Calculated properties

formula  system  theory  remark  result
InGaZnO4 in the amorphous state  Ga atom (neighbours O at 1.84, 1.85, 1.87 and 1.93 Å; nearest metal Ga at 2.72 Å; 4.49 Å from the defect) at an O vacancy (charge +1; the missing O was bonded to 1 In and 2 Ga; nearest metals Ga at 2.2 Å, In at 2.3 Å, Ga at 2.9 Å, In at 2.9 Å and Zn at 3.6 Å)  r2SCAN meta-GGA  a learned potential made the glass; this form is never the stable one in HSE06  integrated s spin density within the atom's PAW sphere 0.004 electrons; p contribution to the atom's net spin in its projector augmented-wave (PAW) sphere 0.004 electrons; l = 2 spin population in the atom's PAW augmentation sphere 0.001 electrons
amorphous Ga-Zn-O with Ga:Zn = 1:5  Ga atom (neighbours O at 1.81, 1.85 and 1.91 Å; nearest metal Zn at 2.76 Å; 1.59 Å from the defect) with the most spin in its sphere at an O vacancy (charge +1; the missing O was bonded to 2 Ga and 1 Zn; nearest metals Ga at 1.6 Å, Zn at 1.8 Å, Ga at 2.1 Å, Zn at 3.4 Å and Zn at 3.4 Å)  r2SCAN meta-GGA  a learned potential made the glass; this form is never the stable one in HSE06  integrated s spin density within the atom's PAW sphere 0.086 electrons; p contribution to the atom's net spin in its projector augmented-wave (PAW) sphere 0.108 electrons; l = 2 spin population in the atom's PAW augmentation sphere 0.007 electrons
In-Ga-Zn oxide (amorphous, 1:1:2 metal atomic ratio)  O atom (neighbours Ga at 1.87 Å (which has 4 O), Zn at 1.91 Å (4 O), Ga at 2.01 Å (5 O); 3.15 Å from the defect) at an O vacancy (charge +1; the missing O was bonded to 1 In and 2 Zn; nearest metals Zn at 1.7 Å, Zn at 2.2 Å, In at 2.2 Å, Zn at 2.8 Å and In at 3.2 Å)  r2SCAN meta-GGA  a learned potential made the glass; it may ionize in a larger cell; this form is never the stable one in HSE06  integrated s spin density within the atom's PAW sphere 0.003 electrons; p contribution to the atom's net spin in its projector augmented-wave (PAW) sphere 0.022 electrons
amorphous In-Zn-O with In:Zn = 1:3  In atom (neighbours O at 2.09, 2.09, 2.18, 2.20 and 2.22 Å; nearest metal Zn at 2.96 Å; 4.6 Å from the defect) at interstitial H (charge 0; as H on metal; nearest metals Zn at 1.6 Å, Zn at 1.7 Å, Zn at 2.8 Å, In at 2.9 Å and Zn at 3.4 Å)  LAK on r²SCAN geometries  a learned potential made the glass; the structure isn't a minimum in HSE06; this form is never the stable one in HSE06  integrated s spin density within the atom's PAW sphere -0.002 electrons; p contribution to the atom's net spin in its projector augmented-wave (PAW) sphere -0.002 electrons; l = 2 spin population in the atom's PAW augmentation sphere 0.000 electrons
In-Ga-Zn oxide (amorphous, 1:3:2 metal atomic ratio)  Ga atom (neighbours O at 1.83, 1.86 and 1.86 Å; nearest metal Ga at 3.11 Å; 1.57 Å from the defect) with the most spin in its sphere at an O vacancy (charge +1; the missing O was bonded to 2 Ga and 1 Zn; nearest metals Ga at 1.6 Å, Zn at 1.9 Å, Ga at 2.5 Å, Ga at 3.0 Å and In at 3.5 Å)  r2SCAN meta-GGA  a learned potential made the glass; it may ionize in a larger cell; this form is never the stable one in HSE06  integrated s spin density within the atom's PAW sphere 0.133 electrons; p contribution to the atom's net spin in its projector augmented-wave (PAW) sphere 0.110 electrons; l = 2 spin population in the atom's PAW augmentation sphere 0.001 electrons
In-Ga-Zn oxide (amorphous, 1:3:6 metal atomic ratio)  Zn atom (neighbours O at 1.85, 1.86 and 1.98 Å; nearest metal Zn at 2.73 Å; 2.29 Å from the defect) at an O vacancy (charge +1; the missing O was bonded to 1 Ga and 2 Zn; nearest metals Zn at 1.7 Å, Ga at 1.7 Å, Zn at 2.3 Å, Zn at 2.6 Å and Ga at 3.3 Å)  r2SCAN meta-GGA  a learned potential made the glass; this form is never the stable one in HSE06  integrated s spin density within the atom's PAW sphere -0.002 electrons; p contribution to the atom's net spin in its projector augmented-wave (PAW) sphere 0.000 electrons; l = 2 spin population in the atom's PAW augmentation sphere 0.006 electrons
amorphous Ga-Zn-O with Ga:Zn = 2:1  Ga atom (neighbours O at 1.79, 1.85, 1.88 and 1.90 Å; nearest metal Zn at 3.05 Å; 7.38 Å from the defect) at an O vacancy holding one H (charge 0; as H on metal; the missing O was bonded to 2 Ga and 2 Zn; nearest metals Zn at 1.7 Å, Ga at 2.1 Å, Zn at 2.4 Å, Ga at 2.5 Å and Ga at 3.5 Å)  LAK on r²SCAN geometries  a learned potential made the glass; this form is never the stable one in HSE06  integrated s spin density within the atom's PAW sphere 0.005 electrons; p contribution to the atom's net spin in its projector augmented-wave (PAW) sphere 0.004 electrons; l = 2 spin population in the atom's PAW augmentation sphere 0.002 electrons
amorphous Ga-Zn-O with Ga:Zn = 1:1  Zn atom (neighbours O at 1.92, 1.94 and 2.04 Å; H at 1.84 Å; nearest metal Ga at 2.89 Å; 1.84 Å from the defect) at an O vacancy holding one H (charge 0; as H on metal; the missing O was bonded to 2 Ga and 2 Zn; nearest metals Ga at 1.6 Å, Ga at 1.7 Å, Zn at 2.1 Å, Zn at 2.4 Å and Zn at 2.9 Å)  r2SCAN meta-GGA  a learned potential made the glass; this form is never the stable one in HSE06  integrated s spin density within the atom's PAW sphere 0.008 electrons; p contribution to the atom's net spin in its projector augmented-wave (PAW) sphere 0.013 electrons; l = 2 spin population in the atom's PAW augmentation sphere 0.008 electrons
amorphous Ga-Zn-O with Ga:Zn = 5:1  O atom (neighbours Ga at 1.86 Å (which has 4 O), Ga at 1.98 Å (5 O), Ga at 2.04 Å (5 O), Ga at 2.28 Å (4 O); 4.73 Å from the defect) at an O vacancy (charge +1; the missing O was bonded to 2 Ga and 1 Zn; nearest metals Ga at 1.7 Å, Ga at 2.5 Å, Zn at 2.8 Å, Ga at 3.4 Å and Ga at 3.6 Å)  HSE06 on r²SCAN geometries  a learned potential made the glass; it may ionize in a larger cell; this form is never the stable one in HSE06  integrated s spin density within the atom's PAW sphere 0.010 electrons; p contribution to the atom's net spin in its projector augmented-wave (PAW) sphere 0.040 electrons